cubic InCuNiMn (space group F4̄3m) was studied in r2SCAN meta-GGA, where its DOS at the Fermi level equals 0.43 per eV per atom. Within r2SCAN meta-GGA, triclinic AuTl₃O₆ (space group P1̄) is found to have a DOS at the Fermi level of 0.019 per eV per atom. Within r2SCAN meta-GGA, orthorhombic Pd₅MgSc₂ (space group Pbam) is found to have a DOS at the Fermi level of 0.23 per eV per atom. Within r2SCAN meta-GGA, hexagonal GaZr₂C (space group P6₃/mmc) is found to have a DOS at the Fermi level of 0.30 per eV per atom.